Computed values

Crystal & Case & Theory & Remark & Valence band maximum below the vacuum level [eV] \\
\hline
calcium chloride & nanosheet, in-plane uniaxial ε = +1.5%, ⊥ shortest lattice translation & LDA & - & 8.22 \\
WMoS4 & sheet & HSE06@PBE & - & 6.00 \\
FePTe3 & sheet, +4% uniaxial strain in its plane, at right angles to a shortest lattice vector & LDA & - & 4.95 \\
zirconium(IV) sulfide & nanosheet & LDA & - & 6.49 \\
HfSn$_{3}$Se$_{6}$S$_{2}$ & nanosheet, in-plane strain: +1.5%, biaxial & r2SCAN & - & 6.61 \\
Al$_{6}$Se$_{5}$S & nanosheet & PBE & - & 5.92 \\
chromium trichloride & nanosheet & LDA+U & - & 7.59 \\
InSe & sheet & WC & - & 5.97 \\
ordered Sn$_{0.5}$Ge$_{0.5}$HfO$_{3}$ & nanosheet & PBEsol & doubtful & 5.90 \\
CrAsS4 & sheet, +1.5% biaxial strain in its plane & PBE & not the ground state & 5.72 \\
BiSbS$_{3}$ & nanosheet, in-plane uniaxial ε = -0.75%, ⊥ shortest lattice translation & LDA & doubtful & 5.99 \\
ordered AsSeBr$_{0.25}$Cl$_{0.25}$I$_{0.5}$ & nanosheet, uniaxial strain of +2.25% parallel to the shortest primitive vector & PBE & - & 5.35 \\
ZrPtS2Se2 & sheet, +3% uniaxial strain in its plane, at right angles to a shortest lattice vector & HSE06@PBE & doubtful & 5.86 \\
MoSSe & sheet & HSE06 & doubtful & 6.43 \\
WTiMoS$_{6}$ & nanosheet, in-plane uniaxial ε = +0.5%, ⊥ shortest lattice translation & PW91 & - & 6.20 \\
AlBAs$_{2}$ & nanosheet & PBE0@PBE & - & 5.79 \\
ZnGeBr6 & sheet & PBEsol & - & 6.88 \\
AsSbSTe2 & sheet & HSE06 & doubtful & 5.96 \\
SnBiSbTe$_{4}$ & nanosheet & HSE06@PBE & - & 5.15 \\
ordered InSe$_{0.5}$S$_{0.5}$ & nanosheet & PW91 & doubtful & 6.30 \\
molybdenum dioxide & nanosheet & PBEsol & - & 6.66 \\
indium oxychloride & nanosheet, in-plane strain: +1.2%, biaxial & PBE & - & 7.78 \\
ordered In$_{0.5}$Ga$_{0.5}$Se & nanosheet, in-plane strain: -0.75%, biaxial & PBE & doubtful & 5.96 \\
GeSb$_{2}$Se$_{4}$ & nanosheet & PBE+D2 & doubtful & 4.84 \\
Bi2InSbTe6 & sheet & r2SCAN & doubtful & 5.30 \\
NiBr2 & sheet & SCAN & - & 6.53 \\
bismuth(III) sulfide & nanosheet & PBEsol & - & 5.90 \\
CaCdCl$_{4}$ & nanosheet, in-plane uniaxial ε = -3%, ⊥ shortest lattice translation & revPBE+D3 & - & 8.15 \\
GeBi$_{2}$Se$_{2}$Te$_{2}$ & nanosheet & PBE & doubtful & 5.80 \\
HfSn$_{3}$S$_{8}$ & nanosheet & PBE & - & 6.57 \\
As$_{2}$STe$_{2}$ & nanosheet & PBE & doubtful & 5.91 \\
WMoSe4 & sheet, -1% biaxial strain in its plane & HSE06 & - & 5.59 \\